[r²SCAN] ScNi2B (P6222, hexagonal) (remark: metallic, and in good metals electrons carry most of the heat): K/μ = 2.67, longitudinal wave speed c_L = 6.51 km s⁻¹, shear-wave speed c_s = 3.25 km s⁻¹, mean sound speed = 3.65 km s⁻¹, θ_Debye = 474 K, theoretical minimum κ_L = 1.4 W m⁻¹ K⁻¹
[r²SCAN] SrPd4Zn6 (P-6m2, hexagonal): volume = 17.0 A^3/atom
[r2SCAN+U] ZnMn2F6 (P42/mnm): maximum sphere-projected spin moment = 4.26 μB, stabilization energy of the best altermagnetic state over the best competing magnetic state = 0.0 meV per magnetic atom
[r²SCAN] YCr6Ge6 (Amm2, orthorhombic): bulk modulus B_0 = 84 GPa
[r2SCAN+rVV10] CuVO(SeO3)2 (P21/c): magnitude of e²qQ/h at the V site = 3.04 MHz, highest ν_NQR(V) = 0.649 MHz
[r²SCAN] SmCuSi (P63/mmc, hexagonal): Sm 5d electron count per atom (filled states) = 2.1, occupied Sm 5d band center relative to the Fermi level = -2.57 eV, Cu 3d electron count per atom (filled states) = 9.7, occupied Cu 3d band center relative to the Fermi level = -3.49 eV, Si 3p electron count per atom (filled states) = 3.4, occupied Si 3p band center relative to the Fermi level = -2.41 eV
[r²SCAN] SrCaAuGa (Amm2, orthorhombic): Au 5d electron count per atom (filled states) = 9.8, occupied Au 5d band center relative to the Fermi level = -4.88 eV, Ga 4s electron count per atom (filled states) = 1.7, occupied Ga 4s band center relative to the Fermi level = -6.03 eV, Ga 4p electron count per atom (filled states) = 3.0, occupied Ga 4p band center relative to the Fermi level = -1.73 eV
[r²SCAN] GdAcV2O8 (I-4m2, tetragonal): m_e* = 1.20 m0
[r2SCAN+rVV10] Rb2Ca2BiAs (P4mm, tetragonal): d_NN(Ca–As) = 2.98 Å, d_NN(Ca–Bi) = 3.18 Å, d_NN(Rb–Bi) = 3.60 Å, d_NN(Rb–As) = 3.65 Å
[r2SCAN+U] Na3Ni2PtO6 (C2/m): net spin moment = 0.25 μ_B/atom
[r²SCAN] monoclinic HfF4: elastic stiffness constant C44 = 106 GPa, elastic stiffness constant C55 = 87.6 GPa, elastic stiffness constant C66 = 90.7 GPa, elastic stiffness constant C15 = -31.6 GPa, elastic stiffness constant C25 = -8.3 GPa, elastic stiffness constant C35 = -24.8 GPa
[r2SCAN+U] Na3MnCr2O6 (C2/m): ΔH_f = -2.18 eV per atom